Computed values

At the r2SCAN on r2SCAN+rVV10 geometries level, reacted SiMe3(NEt2) (turned into C7H20NSi (with H from the slab, with no bond to the surface)) on amorphous SiO2 with 4.1 OH per nm² (coverage 0.69 per nm²) (remark: one small patch, and a learned potential made the glass; the surface is metastable, as it has a lower form; other products may be lower) shows a vacuum-level shift upon adsorption (vs. the adsorbate-free surface) of -1.08 eV.